Computed values

Compound, System, Functional, Remark, Result
gas-phase reaction CH3N(CH3)CH2C(CH3)O → CH3C(CH2)O + N(CH3)2, -, RPBE//PBE0-D3(BJ), not checked against measurements, ΔH_rxn at 298 K 234.6 kJ/mol
gas-phase reaction Ru(cymene)(chd) → Ru(cymene) + chd, "chd: 1,3-cyclohexadiene, cymene: p-cymene", RPBE//PBE0-D3(BJ), not checked against measurements, ΔH_rxn at 298 K 293.7 kJ/mol
abstraction Zn(CH₃)₂(g) + H(g) → Zn(CH₂)(CH₃)(g) + H₂(g), -, PW6B95-D3(BJ)//ωB97X-D3(BJ), -, heat of reaction ΔH at 298 K -12.3 kJ/mol
gas-phase reaction Ir(acac)3 → Ir(acac)2(CH3) + CH3C(O)CHCO, acac: acetylacetonate, r2SCAN-D4//PBE0-D3(BJ), not checked against measurements, ΔH_rxn at 298 K 224.9 kJ/mol
gas-phase reaction Ca(acac)2 + H2O → Ca(OH)(acac) + Hacac, acac: acetylacetonato, CCSD(T)//PBE0-D3(BJ), not checked against measurements, "heat of reaction at 298 K (ΔH, negative if exothermic) 134.6 kJ/mol"
gas-phase reaction CH3CH(CH3)NC(CH3)NC(CH3)CH3 → CH3CH(CH3)NCCH2 + CH3C(CH3)NH, -, ωB97M(2)//PBE0-D3(BJ), not checked against measurements, ΔH_rxn at 298 K 131.7 kJ/mol
the gas-phase insertion TiBr4 + SiCl2 → Ti(SiBrCl2)Br3, -, PBE0-D3(BJ)//ωB97X-D3(BJ), the same calculation in ωB97M-V missed its lab check on transition metals' reaction enthalpies, heat of reaction ΔH at 298 K -88.6 kJ/mol
the gas-phase reaction RuO3 → RuO2 + O, -, r2SCAN-D4//PBE0-D3(BJ), not checked against measurements; the program warned about an electronic state, ΔH_rxn at 298 K 480.6 kJ/mol
gas-phase reaction Si(CH3)3(N(CH3)2) + Si(OOH)(OSiH3)3 → Si(CH3)3(OOSi(OSiH3)3) + HN(CH3)2, second reactant: a molecular model of a hydroperoxide; surface modeled: silica, ωB97M-V//ωB97X-D3(BJ), not checked against measurements, heat of reaction ΔH at 298 K -61.4 kJ/mol; Gibbs free energy of reaction at 100 °C and 1 bar -51.7 kJ/mol; Gibbs free energy of reaction at 200 °C and 1 bar -48.7 kJ/mol; Gibbs free energy of reaction at 300 °C and 1 bar -45.6 kJ/mol; Gibbs free energy of reaction at 400 °C and 1 bar -42.5 kJ/mol
gas-phase reaction Al(CH2CHCH2)Cl2 → Al(CH2CHCH2)Cl + Cl, -, ωB97M(2)//PBE0-D3(BJ), not checked against measurements, ΔH_rxn at 298 K 483.5 kJ/mol
addition CrO₂Cl₂(g) + H₂O(g) → CrO(OH)₂Cl₂(g), -, PBE0-D3(BJ)//ωB97X-D3(BJ), not checked against measurements, heat of reaction ΔH at 298 K 80.7 kJ/mol
gas-phase reaction CoF2 + H2 → CoHF + HF, -, CCSD(T)//PBE0-D3(BJ), not checked against measurements; the program warned about an electronic state, "heat of reaction at 298 K (ΔH, negative if exothermic) 75.3 kJ/mol"